[r²SCAN+rVV10] clean Ge(001)-2×1, reaction Sb(CH3)3(g) → Sb(CH3)2* + CH3* (dissociative adsorption; the two halves go to facing atoms of two dimer rows) at whichever two nearby dimer atoms give the lowest path (bare Ge and bare Ge), 2.56 nm² cell: r(Sb-Ge), bond formed, in the product geometry = 2.64 Å, r(C-Ge), bond formed, in the product geometry = 1.97 Å